Computed values

Compound; Symmetry; Theory; ΔEf [eV/atom]
Na2CaCeTe4; P2/m; r2SCAN+rVV10; -1.45
PuMgBe2H8; P-3; DFT-r2SCAN; -0.25
Ag3 Ca3 In8; Immm; DFT-r2SCAN; -0.39
NaAlTeS; Cc; r2SCAN+rVV10; -1.10
Ho3 Ir1; Pnma; DFT-r2SCAN; -0.67
Cl3 I3 Se1 Tl8; R3̄m; r2SCAN+rVV10; -0.80
Ag1 Rb3 S2; Ibam; r2SCAN+rVV10; -0.97
Fe4 Nb2 O9; Cc; r2SCAN+U; -2.21
Ir1 Ta2 W1; P4/mmm; DFT-r2SCAN; -0.37
Ga4 Rh2 Sc1 Y1; Amm2; DFT-r2SCAN; -0.82
La4 Mg3 Sn1; R3̄m; DFT-r2SCAN; -0.33
Ga3 Sc5 Y1; P6₃/mcm; DFT-r2SCAN; -0.51
Ag4 Al4 Sc3; Immm; DFT-r2SCAN; -0.35
La1 Li1 N4 Zr2; Cmcm; DFT-r2SCAN; -1.70
Nb6 Pd1 V1; I4/mmm; DFT-r2SCAN; -0.04
NaC₂O₃N₂H₃; P2₁/m; DFT-r2SCAN; -0.39
BaU2Te5; I4/mcm; r2SCAN+rVV10; -1.29
AgRuF6; F-43m; DFT-r2SCAN; -1.78
Bi1 O6 Rh1 Sr2; C2/m; DFT-r2SCAN; -1.89
Al3 Au1 Co2; P4/mmm; DFT-r2SCAN; -0.44
Ca2 Ge3 Mg6; P6̄2m; DFT-r2SCAN; -0.34
Ag1 Ga2 Rh1 Sc4; R3̄m; DFT-r2SCAN; -0.66
O8 Sc1 Se2 V1; P2₁/c; DFT-r2SCAN; -1.95
Hf2 Sn1 Ta1; P4/mmm; DFT-r2SCAN; -0.23
Co2 Ge1 Ni8; C2/m; DFT-r2SCAN; -0.06
CsYTe4; P4/nbm; r2SCAN+rVV10; -1.13
Cu1 O1 Pm1 S1; P4/nmm; DFT-r2SCAN; -2.21
BaIrSn3; I4mm; DFT-r2SCAN; -0.58
Ba1 Ge2 Ru2; I4/mmm; DFT-r2SCAN; -0.51
Ag1 Pd2 Pt1 Sc4; R3̄m; DFT-r2SCAN; -0.86
Ce1 Ni3; P6₃/mmc; DFT-r2SCAN; -0.33
Ta6Mo5Ga; Immm; DFT-r2SCAN; -0.20